Simulation summary

## Si in Fd3̄m, in tension along [221], other stresses relaxed
DFT (r2SCAN) results
bond length d of the most stretched Si–Si pair at a tensile strain of 12.5%: 2.554 Å
bond length d of the most stretched Si–Si pair at a tensile strain of 15%: 2.599 Å
bond length d of the most stretched Si–Si pair at a tensile strain of 17.5%: 2.645 Å
bond length d of the most stretched Si–Si pair at a tensile strain of 20%: 2.696 Å
bond length d of the most stretched Si–Si pair at a tensile strain of 22.5%: 2.740 Å
bond length d of the most stretched Si–Si pair at a tensile strain of 25%: 2.802 Å